Computed values

Q: What does DFT-PBEsol give for TaBiV2O10 (tantalum bismuth vanadium oxide) (Amm2) (remark: doubtful)?
A: The mean high-frequency relative permittivity is 6.490 and the direction-averaged n(0) is 2.548.

Task: estimate the DFT-PBEsol result for LaAuSe2 (lanthanum gold selenide) (C2/m) (-3% isotropic strain within the (001) plane) (remark: doubtful).
Answer: mean high-frequency relative permittivity 9.628 and direction-averaged n(0) 3.103

Task: estimate the r²SCAN+D3(BJ)-ATM result for Ca2ThS4 (calcium thorium sulfide) (Cmmm).
Answer: mean high-frequency relative permittivity 4.567 and direction-averaged n(0) 2.137

Task: estimate the DFT-PBEsol result for LaGaOSeS (P21/m).
Answer: mean high-frequency relative permittivity 7.846 and direction-averaged n(0) 2.801

Q: What does DFT-PBEsol give for MgHgZn3S5 (magnesium mercury zinc sulfide) (R3m) (remark: doubtful)?
A: The mean high-frequency relative permittivity is 6.352 and the direction-averaged n(0) is 2.520.

Q: What does SG4 give for Au2WS4 (gold tungsten sulfide) (I-42m) (remark: doubtful)?
A: The mean high-frequency relative permittivity is 7.840 and the direction-averaged n(0) is 2.800.

Q: What does r²SCAN+D4 give for Cu2AlGaS4 (I-4)?
A: The mean high-frequency relative permittivity is 6.651 and the direction-averaged n(0) is 2.579.

Q: What does DFT (r2SCAN) give for Ca2InPN4 (Pmn21) (remark: doubtful)?
A: The mean high-frequency relative permittivity is 5.243 and the direction-averaged n(0) is 2.290.

Q: What does GAM give for AsTeCl (P63mc) (remark: doubtful)?
A: The mean high-frequency relative permittivity is 10.98 and the direction-averaged n(0) is 3.314.

Q: What does EV93 give for FrCsTiCl6 (F-43m)?
A: The mean high-frequency relative permittivity is 2.955, the direction-averaged n(0) is 1.719 and the birefringence Δn (n_e − n_o) is 0.000.

Q: What does r²SCAN+D3(BJ)-ATM give for AlAsO4 (P2/c)?
A: The mean high-frequency relative permittivity is 3.709 and the direction-averaged n(0) is 1.926.
In experiments on AlAsO4 (trigonal, P3121), the refractive index is 1.596 (at 589.6 nm).

Task: estimate the DFT-PBEsol result for CaZrF6 (Cmme).
Answer: mean high-frequency relative permittivity 2.573 and direction-averaged n(0) 1.604

Q: What does DFT-PBEsol give for Au3Al2GaSe6 (gold aluminum gallium selenide) (C2/m) (remark: doubtful)?
A: The mean high-frequency relative permittivity is 9.599 and the direction-averaged n(0) is 3.098.

Task: estimate the DFT-PBEsol result for LaYO2Te (I4mm).
Answer: mean high-frequency relative permittivity 7.221, direction-averaged n(0) 2.687 and birefringence Δn (n_e − n_o) -0.304

Task: estimate the DFT (r2SCAN) result for ThTlInF6 (thorium thallium indium fluoride) (P-6) (+1.5% isotropic strain within the (0001) plane).
Answer: mean high-frequency relative permittivity 3.292 and direction-averaged n(0) 1.814

Task: estimate the r²SCAN+D4 result for MgCu2SiS4 (Pmn21) (+0.5% isotropic strain within the (001) plane).
Answer: mean high-frequency relative permittivity 6.005 and direction-averaged n(0) 2.450

Task: estimate the DFT-PBEsol result for CsScC2S6 (R-3) (with the lattice vectors of CsAlC2S6) (remark: doubtful).
Answer: mean high-frequency relative permittivity 5.972 and direction-averaged n(0) 2.444

Task: estimate the DFT (r2SCAN) result for CaMg2CdO4 (Cmmm).
Answer: mean high-frequency relative permittivity 3.700 and direction-averaged n(0) 1.924

Q: What does DFT-PBEsol give for SrH2PbO2Br2 (Cm)?
A: The mean high-frequency relative permittivity is 4.197 and the direction-averaged n(0) is 2.049.

Q: What does DFT-PBEsol give for BaCaIn2Al2Te8 (P422) (-1% biaxial strain in the (001) plane) (remark: doubtful)?
A: The mean high-frequency relative permittivity is 9.711 and the direction-averaged n(0) is 3.116.

Task: estimate the GAM result for Zn4TaNbN6 (Cm).
Answer: mean high-frequency relative permittivity 6.698 and direction-averaged n(0) 2.588

Task: estimate the DFT (r2SCAN) result for Li2Ga2Se3S (C2).
Answer: mean high-frequency relative permittivity 5.154 and direction-averaged n(0) 2.270

Task: estimate the DFT (LDA) result for NaLi2AcP2 (sodium lithium actinium phosphide) (P-3m1) (remark: doubtful).
Answer: mean high-frequency relative permittivity 10.59 and direction-averaged n(0) 3.254

Q: What does DFT-PBEsol give for MgCdSi2Sb4 (I-4) (remark: doubtful)?
A: The mean high-frequency relative permittivity is 15.38 and the direction-averaged n(0) is 3.922.